formula & space group & method & bulk modulus [GPa] \\
\hline
scandium gallium chromium oxide ScGa₂CrO₆ & R3 & r2SCAN meta-GGA & 212 \\